amorphous SiO2 with an OH coverage of 4.1 nm⁻², etch step (*O)2Si(OH)2 + HF(g) + H2O(g) → (*O)SiF(OH)2 + *OH + H2O(g) (HF breaking the Si-O back bond, with H2O as the proton's relay), starting geometry around one Si atom: Si-O bonds of 1.60, 1.63, 1.64 and 1.64 Å, in a cell of 1.45 nm²; transition-state theory on HSE06-D3(BJ)//r²SCAN+rVV10 (remark: r2SCAN+rVV10 missed its lab check on barriers; one patch of a glass that a learned potential made; one site of one small amorphous model; the surface is metastable, as it has a lower form); log10 of the rate constant (s⁻¹) from the adsorbed state at 25 °C: -6.1; log10 of the rate constant (s⁻¹) from the adsorbed state at 250 °C: 1.4; log10 of the rate constant (s⁻¹) from the adsorbed state at 600 °C: 5.3
diamond cubic Si, boron on a lattice site adjacent to aluminum on a lattice site, total magnetic moment 1 μB for q = -1 and 0 μB for q = -2; HSE06 + one-dimensional multiphonon theory (remark: the pair isn't bound at some charges; other routes probably dominate; such values missed their lab check badly, and real capture can be far faster); direct MPE electron capture cross section at 300 K (initial charge -1): 1e-20 cm²; direct MPE electron capture cross section at 150 K (initial charge -1): 2.9e-22 cm²; direct MPE electron capture cross section at 450 K (initial charge -1): 1e-19 cm²; electron capture coefficient C_n at 300 K by direct multiphonon capture, initial charge state -1: 2.1e-13 cm³/s; local Arrhenius activation energy of the electron-capture cross-section σ_n at about 300 K, trap charge -1 before capture: 0.15 eV
atomic N on the Sc-terminated ScSi(010) surface, axes c < a < b, 1.7 N atoms/nm², most stable site; rev-vdW-DF2 (remark: this method missed its lab check on pure metals; run without spin, though it may be magnetic); adsorption energy of N relative to gas-phase NH3 − 3/2 H2 (negative = exothermic): -0.08 eV
β-Si3N4(0001) with 6.0 NH2 and 6.0 NH per nm², reaction Si-N-H* + BCl3 → Si-N-BCl2* + HCl (next cycle's ligand exchange; following N-H* + SiCl4 → N-SiCl3* + HCl and then N-SiCl3* + NH3 → N-SiCl2(NH2)* + HCl and then N-SiCl2(NH2)* + NH3 → N-SiCl(NH2)2* + HCl and then N-SiCl(NH2)2* + NH3 → N-Si(NH2)3* + HCl; the grafted Si is bonded to one NH of the surface), 1.50 nm² cell; transition-state theory on r²SCAN+rVV10 (remark: this method missed its lab check on barriers; the products lie above the transition state); log10 of the rate constant (s⁻¹) for reaction from the adsorbed state at 100 °C: 0.5; log10 of the rate constant (s⁻¹) for reaction from the adsorbed state at 200 °C: 3.2; log10 of the rate constant (s⁻¹) for reaction from the adsorbed state at 300 °C: 5.0; log10 of the rate constant (s⁻¹) for reaction from the adsorbed state at 400 °C: 6.2
3C-GaP, platinum on the gallium site, charge -2, spin 1/2, about Cs symmetry, nucleus: Ga with 4 P at 2.32 to 2.38 Å, 3.72 Å from the atom with the most spin, mean of 3 alike; r²SCAN on HSE06 geometries (remark: the isotropic part lacks core polarization; in a test radical the isotropic part was over 25% off the all-electron value); ⁶⁹Ga isotropic hyperfine coupling: 119 MHz; axial hyperfine coupling constant b of ⁶⁹Ga (with A∥ = a + 2b): 5.64 MHz
hydroxyl-terminated α-Al2O3(0001) at a bridging OH coverage of 15.3 nm⁻², C atom (in C5HF6O2, which has no bond to the surface; bonded to O and 2 C; one of 2 alike) of reacted hexafluoroacetylacetone (enol) (split into C5HF6O2 (with no bond to the surface) and H (on O)), areal coverage of 0.73 per square nanometer; r²SCAN ΔSCF on r²SCAN+rVV10 geometries (remark: not checked against measurements; other products may be lower); initial-state part of the C 1s shift (relative to C bonded to O and 2 C in gaseous Hhfac, a mean over 2 such atoms): -1.81 eV
hydrogenated amorphous silicon carbide (SiC:H) with 42% H (modelled as Si40C44H60), reaction Si-C + HCl → Si-Cl + H-C of one molecule with one Si-C bond, at one 1.88 Å bond picked for a low transition state, with the attacked Si bonded to 3 C and 1 Si, and the leaving C to 2 H and 2 Si at angles of 111°, 111° and 112° to the bond; transition-state theory on r²SCAN+rVV10 (remark: not checked against measurements; the glass is a bond-switching model; no tunnelling or back reaction); log10(A/s⁻¹) at 25 °C (ZPE term included in A): 12.8; log10 of the first-order rate constant in s⁻¹ at 400 °C for a molecule adjacent to the bond: 5.0; log₁₀ k_eff (effective rate per bond in s⁻¹, equilibrium with 1 bar gas, 400 °C): 0.4; log10(A/s⁻¹) at 400 °C (ZPE term included in A): 12.6; log10 of the first-order rate constant in s⁻¹ at 900 °C for a molecule adjacent to the bond: 8.1; log₁₀ k_eff (effective rate per bond in s⁻¹, equilibrium with 1 bar gas, 900 °C): 2.8
bare GeO2(110) in the rutile structure, ordered monolayer of the amine C8H19N (R-NH2 → RNH2*, R = octyl), 3-molecule cell, 4.2 molecules/nm²; rev-vdW-DF2 (remark: this kind of calculation missed its lab check; sensitive to the slab's thickness; such tilts were far too large; not every molecule is bonded to the surface); mean θ_tilt (tail axis to surface normal): 36.3 °
reactant complex (RC) of the protolysis Sn(CH3O)Cl3(g) + CH3OH(g) → Sn(CH3O)2Cl2(g) + HCl(g), in the singlet electronic state; ωB97X-D3(BJ); distance between the Sn and Cl atoms whose bond is broken in the reaction: 2.30 angstrom; MBO of the Sn–Cl bond that breaks in the reaction: 0.98; distance between the H and O atoms whose bond is broken in the reaction: 0.97 angstrom; MBO of the H–O bond that breaks in the reaction: 0.93; d(Sn–O) for the bond formed by the reaction: 2.32 angstrom; Mayer bond order of the Sn–O bond formed in the reaction: 0.33
the gas-phase dissociative electron attachment e⁻ + GaCl2(hfac) → GaCl(hfac) + Cl⁻, hfac: hexafluoroacetylacetonato; PBE0-D3(BJ)//ωB97X-D3(BJ) (remark: not checked against measurements); thermochemical threshold at 0 K: 0.81 eV
InP in F-43m, primary P recoil, struck atom bonded to 4 In, 144 atoms per cell, 0 K, momentum transfer along [0.17 -1 0.01], 48° off the direction to a bonded atom, In lying 4.6 Å downrange at a lateral offset of 1.7 Å; r²SCAN molecular dynamics; highest kinetic energy reached by any atom except the primary knock-on atom after a recoil of 17.2 eV: 1.9 eV
Ge(100)-p(2×2) + 9.4 S/nm², adsorbed on the bare buckled-dimer surface, removal of one surface atom as GeS(g), 1.28 nm² slab cell; RPBE//r²SCAN+rVV10 (remark: not checked against measurements; a rebuilt layer, which a real surface needn't reach; an upper bound); energy of removal at the most favourable site found, using surface ligands where any are needed: 1.75 eV
interstitial O near the interface of amorphous HfO2 on amorphous InGa3Zn2O8, 0.4 Å into the amorphous InGa3Zn2O8 from interface 2, bonded to 1 Ga + 1 Hf + 1 O at charge 0, bonded to 1 Ga + 2 Hf + 1 Zn at charge -2; HSE (remark: one site in one model; a metastable level; the glass itself may hold the carrier; this method missed its lab check); Fermi level above the amorphous InGa3Zn2O8 VBM at which charge states 0 and -1 have equal formation energy: 2.27 eV; trap depth below the conduction band of amorphous InGa3Zn2O8, 0/-1 transition: 0.59 eV; Fermi level above the amorphous HfO2 VBM at which charge states 0 and -1 have equal formation energy: 2.19 eV; trap depth below the conduction band of amorphous HfO2, 0/-1 transition: 3.36 eV
Co in Fm-3m, pure shear stress on the (111) plane in the [11-2] direction; RPBE; Cauchy shear stress τ under 1.4% shear deformation: 0.96 GPa; Cauchy shear stress τ under 3.5% shear deformation: 2.19 GPa; Cauchy shear stress τ under 7% shear deformation: 3.47 GPa
wurtzite GaN in P63mc, interstitial lithium adjacent to aluminum on the gallium site, in the q = +1 charge state; r²SCAN (remark: such values missed their lab check); N 1s initial-state CLS (binding-energy scale, perfect-crystal reference) of one atom at a distance of 0.1 Å from the defect centre: 0.46 eV; initial-state N 1s BE shift vs. pristine bulk (2-atom average, 3.1 Å from defect center, 3rd highest value of 3 site types there): 0.12 eV; initial-state N 1s BE shift vs. pristine bulk (2-atom average, 3.1 Å from defect center, 2nd highest value of 3 site types there): 0.54 eV; initial-state N 1s ΔBE referenced to the defect-free host (1 atom, distance to defect center 3.1 Å, algebraic maximum over 3 nonequivalent sites at that distance): 0.61 eV; N 1s binding energy shift from the defect-free crystal in the initial-state approximation, for one atom 3.2 Å from the defect centre (lower value of 2 site types at this distance): 0.11 eV; initial-state chemical shift of the nitrogen 1s binding energy, referenced to the perfect lattice, for the atom with the higher value of 2 distinct kinds lying 3.2 Å from the centre of the defect: 0.61 eV
single Co adatom on a single pseudomorphic layer of Cu on Ir(111); r²SCAN+rVV10 (remark: the added element's arrangement is assumed); place-exchange energy with a surface atom: -0.504 eV
regular Hf-O bond near the interface of amorphous-Al2O3-supported orthorhombic Hf0.5Zr0.5O2(100), 0.0 Å into the amorphous Al2O3 from interface 1, total charge 0, reaction: among the atoms of Hf-O + H2O, a step that breaks Al-O, Al-O, Al-O and O-H and forms Zr-O, Hf-O, Al-O, Al-O, Al-O and O-H; HSE (remark: one path at one site in one model; not checked against measurements); reaction energy (negative = exothermic): 0.03 eV
Si2H6* dissociating to SiH3SiH2* + H* on Rh(111) at 2.5 Me-amd/nm², 1.57 nm² cell, Me-amd: N,N'-dimethylacetamidinate; harmonic transition-state theory on optB88-vdW//rev-vdW-DF2 (remark: the same calculation in rev-vdW-DF2 missed its lab check on clean surfaces' barriers; the saddle has no imaginary mode on a rigid slab; the saddle is mainly another motion than the bond's breaking; further bonds break past the saddle); common logarithm of the reaction probability per surface collision from the gas phase at 300 °C, layer blocking not included: -2.2
bare (10-10)-oriented AlN surface, ordered monolayer of the alcohol C4H10O (R-OH → RO* + H*, R = butyl, H* on a surface anion), 2-molecule cell, 2.59 molecules/nm²; rev-vdW-DF2 (remark: not checked against measurements); energy change per molecule on reaction of the gas with the uncoated surface (negative if energy is released): -3.47 eV; area-normalised energy of reaction between the uncoated substrate and the vapour (negative when exothermic): -9.0 eV/nm²
Si2H6 adsorbed on Ru(10-15) precovered with 5.9 Si per nm², 1.35 nm² cell; rev-vdW-DF2 (remark: this method missed its lab check on clean surfaces; an adsorbate has partly split; an adsorbed state may be short-lived; it may split as it lands); binding energy to the surface (negative if bound): -3.37 eV
AlMo3 in Pm-3n, phosphorus trapped by the aluminum vacancy, vacancy creation plus P insertion beside 12 Mo, PH3 dissociating to supply P and give off H2, removed Al at the pure element's chemical potential; RPBE on rescaled r²SCAN geometries (remark: not checked against measurements); heat of solution without zero-point correction: 0.36 eV; solution energy with zero-point vibrational energy (ZPVE) evaluated at the r2SCAN level: 0.17 eV
cubic ZnS, germanium on the zinc site, total magnetic moment 0 μB for q = +2 and 1 μB for q = +1; r²SCAN + one-dimensional multiphonon theory with HSE06 coupling (remark: from an extrapolated curve; other routes probably dominate; such values missed their lab check badly, and real capture can be far faster); direct MPE electron capture cross section at 300 K (initial charge +2): 8.9e-16 cm²
N/GaAs(110) (atomic adsorption, surface precovered with one OH per top Ga and one H per top As), surface concentration 0.74E14 cm-2; r²SCAN+rVV10 (remark: the surface is metastable, as it has a lower form; at best metastable, as a reacted form is lower in r2SCAN+rVV10; a bond of the surface opens); min. d(N–Ga), adsorbate N to surface Ga: 1.94 angstrom; min. d(N–As), adsorbate N to surface As: 1.81 angstrom
cation-anion co-doped ZrO2 (La on 6.25% of metal sites, F on 3.12% of anion sites) in the antipolar orthorhombic Pbca phase, relaxed lattice parameters and positions (zero stress), one Zr30La2O62F2 SQS, no configurational averaging; HSE06 on r²SCAN+rVV10 geometries (remark: not checked against measurements); relative energy (polar Pca2_1 phase = 0): -0.5 meV per formula unit